Computed values

According to hybrid DFT (HSE06), a neutral Te vacancy (next to 2 Rh, 1 Ru and 1 Te) in RuRhTe4 [P21/c] (24-atom cell, from the pure elements) (remark: doubtful: it includes the strain energy of another functional's geometry) has an E_f of 2.04 eV.

At the HSE06+D3(BJ) level, Cd substituting for In (CdIn) in hexagonal GaInSeTe [P6_3mc] (1 in 8) (remark: doubtful) shows a net spin magnetisation per cell of 0.500 Bohr magnetons and a maximum site-projected spin moment of 0.065 Bohr magnetons.

At the optB88-vdW level, Sr2In3Bi2 [C2/m] (remark: doubtful: it includes the strain energy of another functional's geometry) shows a ΔH_f of -0.48 eV atom⁻¹.

At the DFT (r2SCAN) level, Pb substituting for As (PbAs) in tetragonal AsBa2 [I4/mmm] (1 in 10) shows a lattice parameter along the a axis of 5.080 Å, a length of lattice vector c of 18.09 Å, a mean distance between the dopant and its 9 nearest neighbours of 3.629 Å and a per-atom volume change ΔV/V_0 of 2.421 %.

According to hybrid DFT (HSE06), N substituting for O (NO) in rhombohedral Li8O6Pt [R-3] (4.17% N) has a calculated largest spacing between adjacent energy levels near the Fermi level of 2.299 eV, a calculated electronic gap between occupied and empty levels of 2.299 eV, a net spin magnetisation per cell of 1 Bohr magnetons and a maximum site-projected spin moment of 0.636 Bohr magnetons.

At the SCAN+rVV10 level, tetragonal iron monoboride [I4_1/amd] shows a total magnetic moment per atom of 0.77 μB per atom. Experimentally, FeB (Pnma) has a saturation moment per atom of 0.56 μB (extrapolated to 0 K).

At the DFT (PBEsol) level, Ag substituting for Cu in Sr3Au4Cu2 [C2/m] (1 in 6) shows a substitution energy E_sub of -0.17 eV.

At the DFT (r2SCAN) level, tetragonal Fe2GeMn [I4/mmm] shows a calculated bandgap energy of 0.00 eV.

At the DFT (PBEsol) level, orthorhombic CuRh3Zn2 [Cmmm] (remark: without LO-TO splitting) shows a highest optical phonon frequency at Γ of 255 1/cm.

According to DFT (LDA), Mo3VSe7Te [P3m1] (remark: doubtful) has a ΔH_f of -0.67 eV atom⁻¹.

At the DFT (r2SCAN) level, B substituting for C (site 2 of 3) in Ti4W4C5 [R3m] (1 in 10) shows a DOS near E_F (about ±0.4 eV) of 0.428 states/eV per atom.

According to hybrid DFT (HSE06), the (110) surface of CsO [Cmce] (8.0 Å film) has a surface energy per unit area of 0.19 J m⁻².

At the DFT (r2SCAN) level, the (10-10) surface of Mg3La3Pd2In [P-62m] (19.6 Å film) shows an electron work function of 2.78 eV.

According to DFT (PBEsol), Ca substituting for Lu (CaLu) in monoclinic LuO2 [C2/m] (1 in 8) has a substitution energy E_sub of 3.27 eV.

At the PBEsol+DMFT level, a neutral Zn-on-S antisite (ZnS) (next to 3 Cr and 1 Zn) in tetragonal Cr4GaS8Zn [I-4m2] (28-atom cell) shows a highest long-lived on-site d-electron moment in the paramagnetic (PM) phase of 3.751 Bohr magnetons and a maximum instantaneous local moment of a d shell of 3.892 Bohr magnetons.

At the DFT (PBEsol) level, a neutral H vacancy in HC2N3 [Cmc21] (48-atom cell) shows a net spin magnetisation per cell of 1 Bohr magnetons and a maximum site-projected spin moment of 0.389 Bohr magnetons.

According to hybrid DFT (HSE06), a (001)-oriented surface of monoclinic AgAsPbS3 [P2_1/c] (7.3 Å film) has an average nearest-neighbor distance of 2.401 Å, a film thickness measured between the outermost atomic centers of 5.678 Å and a shortest interatomic contact of 2.222 Å.

According to PET-OMat-S (machine-learned potential), orthorhombic AsGa3InPSb2 [I2_12_12_1] has an isotropic shear modulus μ (Hill approximation) of 29.98 GPa, a Young's modulus (Voigt–Reuss–Hill average) of 75.01 GPa, a max. Γ phonon freq. (computed cell) of 299.8 1/cm, a mixing enthalpy with respect to P-4m2 InGa3P2Sb2 and P-4m2 InGa3As2Sb2 of 0.080 meV/atom, a ν_VRH of 0.251 and a Vickers hardness H_V from an empirical formula of 4.527 GPa.

According to DFT (r2SCAN), Zn substituting for Ga (ZnGa) (site 2 of 2) in rhombohedral Ga2In2S3Se3 [R3] (25% Zn) has a lattice parameter along the a axis of 6.506 Å, a length of lattice vector c of 17.91 Å, a mean distance between the dopant and its 6 nearest neighbours of 2.581 Å and a per-atom volume change ΔV/V_0 of -0.176 %.

At the DFT (LDA) level, a (100) film of SrAg5In (about 7 Å thick, with Au for the outermost Ag) shows an electron work function of 4.59 eV.

At the DFT (PBEsol) level, rhombohedral AsBaLaSe [R3m] shows a mean atomic volume of 31.7 Å³/atom.

At the DFT (r2SCAN) level, a (010)-oriented surface of orthorhombic AsGa3NP [Imm2] (3.7 Å film) shows a surface energy per unit area of 0.57 J m⁻².

At the DFT (r2SCAN) level, cubic BaS3Sn [Pm-3m] shows a DOS near E_F (about ±0.4 eV) of 0.390 states/eV per atom.

At the DFT (r2SCAN) level, triclinic GaIn6P6Sn [P1] (close pair) shows a pair interaction energy E_int (negative values indicate attraction) of -1.049 eV.